When a Si–vacancy defect pair (Si_Al–V_O) in corundum (Al2O3) (charge -2, spin 1/2, about C1 symmetry, nucleus: Al with 5 O at 1.79 to 2.16 Å, 2.33 Å from the atom with the most spin) is calculated with r2SCAN on HSE06 geometries, the aluminum-27 nuclear quadrupole coupling eQV_zz/h is -14.9 MHz and the site spin magnetisation (Voronoi-cell integration) is 0.052 electrons.